{"formula": "BaScSi", "sg": "P4/nmm", "xc": "LDA", "electronic density of states near the Fermi level (within about 0.2 eV) [states/eV per atom]": 1.040}
{"formula": "CaMgGe", "sg": "Pnma", "case": "(100) surface, 18.5 Å film", "xc": "HSE06", "computed lowest direct bandgap [eV]": 0.565}